DFT results

We ran ωB97M-V/SMD//B3LYP-D4 on the aqueous-phase oxidation, with HO2⁻ as the oxidant, of the silicon–germanium bond in the Si(OSiH3)2(GeH3)-GeH3 cluster used to model SiGe under its native oxide (microsolvated by 3 additional H2O, c(etchant) = 1 mol/L, oxidation in multiple steps) (remark: this method missed its lab check; the change with temperature is unreliable; rough, as its top isn't a saddle; ωB97M-V's barriers for Ge and SiGe are far above those from measured etch rates) and found that its Gibbs energy of activation at 80 °C taken as the largest increase from the reactants or any preceding minimum is 43.9 kJ/mol and its log10 of the pseudo-first-order Eyring rate constant per bond in s⁻¹ at 80 °C and 1 mol/L etchant is 6.4.

We ran ωB97M-V/SMD//B3LYP-D4 on the aqueous cleavage of the Y-O bond of YF2(H2O)-OY(OH)2(H2O) (a cluster model of Y2O3) by HF2⁻ (3 further explicit waters, etchant at 1 mol/L, a path on which the metal first binds the new group) (remark: this method missed its lab check; the change with temperature is unreliable; rough, as its top isn't a saddle; the metal has fewer neighbors than in many solids, so may react far more easily than its film; the metal may hold too few waters; ωB97M-V's barriers on metals are below measured ones; forms with a further bridge, which can be much lower, were left out) and found that its Gibbs energy of activation at 80 °C taken as the largest increase from the reactants or any preceding minimum is 40.2 kJ/mol and its log10 of the pseudo-first-order Eyring rate constant per bond in s⁻¹ at 80 °C and 1 mol/L etchant is 6.9.

We ran ωB97M-V/SMD//B3LYP-D4 on the Si–N bond-breaking reaction between HF2⁻ and a cluster mimicking silicon nitride (Si(NHSiH3)F2-NHSiH3) under aqueous conditions (1 M etchant, 3 more waters treated explicitly, associative channel) (remark: this method missed its lab check; the change with temperature is unreliable; ωB97M-V's Si-N barriers are far below those from measured etch rates) and found that its Gibbs energy of activation at 80 °C taken as the largest increase from the reactants or any preceding minimum is 37.9 kJ/mol and its log10 of the pseudo-first-order Eyring rate constant per bond in s⁻¹ at 80 °C and 1 mol/L etchant is 7.3.

We ran ωB97M-V/SMD//B3LYP-D4 on aqueous Si–N cleavage of the Si(OH)3-NH2 cluster model of SiN_x with water as the reactant and NH3 as the promoter (1 M etchant, 3 more waters treated explicitly, associative channel) (remark: this method missed its lab check; the change with temperature is unreliable; ωB97M-V's Si-N barriers are far below those from measured etch rates) and found that its Gibbs energy of activation at 80 °C taken as the largest increase from the reactants or any preceding minimum is 54.2 kJ/mol and its log10 of the pseudo-first-order Eyring rate constant per bond in s⁻¹ at 80 °C and 1 mol/L etchant is 4.8.

When the aqueous cleavage of the Si-H bond of SiH3-H by F⁻ (3 further explicit waters, etchant at 1 mol/L, associative path) is calculated with ωB97M-V/SMD//B3LYP-D4 (remark: this method missed its lab check; the change with temperature is unreliable), the Gibbs energy of activation at 80 °C taken as the largest increase from the reactants or any preceding minimum is 116.6 kJ/mol and the log10 of the pseudo-first-order Eyring rate constant per bond in s⁻¹ at 80 °C and 1 mol/L etchant is -4.4.

We ran ωB97M-V/SMD//B3LYP-D4 on oxidation by aqueous H2O2 of the Si–H bond in SiGe modeled as a SiH2(GeH3)–H cluster (microsolvated by 3 additional H2O, c(etchant) = 1 mol/L, oxidation in multiple steps) (remark: this method missed its lab check; the change with temperature is unreliable) and found that its Gibbs energy of activation at 80 °C taken as the largest increase from the reactants or any preceding minimum is 148.8 kJ/mol and its log10 of the pseudo-first-order Eyring rate constant per bond in s⁻¹ at 80 °C and 1 mol/L etchant is -9.1.

We ran ωB97M-V/SMD//B3LYP-D4 on the aqueous cleavage of the Si-O bond of Si(OH)3-OSi(OH)3 (a cluster model of SiO2) by acid hydrolysis with H3O⁺ (1 further explicit water, etchant at 1 mol/L, associative path) (remark: this method missed its lab check; the change with temperature is unreliable; with so few waters the separated reactants lie too high, so the etchant seems too reactive) and found that its Gibbs energy of activation at 80 °C taken as the largest increase from the reactants or any preceding minimum is 91.7 kJ/mol, its log10 of the pseudo-first-order Eyring rate constant per bond in s⁻¹ at 80 °C and 1 mol/L etchant is -0.7, its Gibbs energy of activation at 160 °C taken as the largest increase from the reactants or any preceding minimum is 104.3 kJ/mol and its log10 of the pseudo-first-order Eyring rate constant per bond in s⁻¹ at 160 °C and 1 mol/L etchant is 0.4.

When the aqueous cleavage of the Si-O bond of Si(OH)2-O in the ring Si(OH)2O(SiH2O) (a cluster model of strained SiO2) by F⁻ (1 M etchant, 3 more waters treated explicitly, associative channel) is calculated with ωB97M-V/SMD//B3LYP-D4 (remark: this method missed its lab check; the change with temperature is unreliable), the Gibbs energy of activation at 80 °C taken as the largest increase from the reactants or any preceding minimum is 34.7 kJ/mol and the log10 of the pseudo-first-order Eyring rate constant per bond in s⁻¹ at 80 °C and 1 mol/L etchant is 7.7.

When H3PO4-mediated water attack that cleaves the Si–O bond of Si(OSiH3)(CH3)2-OSiH3 (a molecular model of a low-κ organosilicate) in aqueous solution (3 additional explicit water molecules, 1 M etchant, direct pathway without adduct formation) is calculated with ωB97M-V/SMD//B3LYP-D4 (remark: this method missed its lab check; the change with temperature is unreliable), the Gibbs energy of activation at 80 °C taken as the largest increase from the reactants or any preceding minimum is 113.9 kJ/mol, the log10 of the pseudo-first-order Eyring rate constant per bond in s⁻¹ at 80 °C and 1 mol/L etchant is -4.0, the Gibbs energy of activation at 160 °C taken as the largest increase from the reactants or any preceding minimum is 130.1 kJ/mol and the log10 of the pseudo-first-order Eyring rate constant per bond in s⁻¹ at 160 °C and 1 mol/L etchant is -2.7.

When the aqueous cleavage of the Si-O bond of Si(CH3)-O at a corner of the cage Si4O6, whose other corners bear H (a cluster model of a low-k organosilicate) by acid hydrolysis with H3O⁺ (3 additional explicit water molecules, 1 M etchant, direct pathway without adduct formation) is calculated with ωB97M-V/SMD//B3LYP-D4 (remark: this method missed its lab check; the change with temperature is unreliable; probably too high, as the hydronium must stay beside the bond), the Gibbs energy of activation at 80 °C taken as the largest increase from the reactants or any preceding minimum is 88.7 kJ/mol, the log10 of the pseudo-first-order Eyring rate constant per bond in s⁻¹ at 80 °C and 1 mol/L etchant is -0.3, the Gibbs energy of activation at 160 °C taken as the largest increase from the reactants or any preceding minimum is 102.8 kJ/mol and the log10 of the pseudo-first-order Eyring rate constant per bond in s⁻¹ at 160 °C and 1 mol/L etchant is 0.6.

We ran ωB97M-V/SMD//B3LYP-D4 on the aqueous oxidation of the Si-Si bond of SiH(OSiH3)2-SiH3 (a cluster model of silicon's native oxide) by peracetic acid (3 further explicit waters, etchant at 1 mol/L, multistep oxidation) (remark: this method missed its lab check; the change with temperature is unreliable) and found that its Gibbs energy of activation at 80 °C taken as the largest increase from the reactants or any preceding minimum is 93.0 kJ/mol and its log10 of the pseudo-first-order Eyring rate constant per bond in s⁻¹ at 80 °C and 1 mol/L etchant is -0.9.

When the aqueous cleavage of the Hf-O bond of Hf(OH)3-OHf(OH)3 (a cluster model of HfO2) by NH2OH (by its O) (3 further explicit waters, etchant at 1 mol/L, a path on which the metal first binds the new group) is calculated with ωB97M-V/SMD//B3LYP-D4 (remark: this method missed its lab check; the change with temperature is unreliable; the metal has fewer neighbors than in many solids, so may react far more easily than its film; the metal may hold too few waters; ωB97M-V's barriers on metals are below measured ones; forms with a further bridge, which can be much lower, were left out), the overall free-energy barrier ΔG‡ (80 °C, largest climb from the reactants or any earlier minimum, even an off-pathway one) is 78.0 kJ/mol and the log10 of the pseudo-first-order Eyring rate constant per bond in s⁻¹ at 80 °C and 1 mol/L etchant is 1.3.